DFT results

## Si(110), with one H on each top Si atom, band of the Si-H stretch of SiH bonded to three Si (4 modes per cell) at the reacting site after the step Si-H* + MoO2Cl2 → Si-MoO2Cl* + HCl, 1.3 nm² cell
r2SCAN+rVV10 results
remark: not checked against measurements; this method's intensities are noisy on Si and Ge, and weak ones by twofold or more; the product may have lower forms
IR band intensity per simulation cell (electric field along the surface normal): 13 km/mol

## α-cristobalite SiO2(101) with 4.9 single silanols per nm², band of the O-H stretch of OH bonded to Si (2 modes per cell) at the reacting site before the step Mo(CO)6 → Mo(CO)5* + CO, 1.6 nm² cell
r2SCAN+rVV10 results
remark: not checked against measurements
IR band intensity per simulation cell (electric field along the surface normal): 9.1 km/mol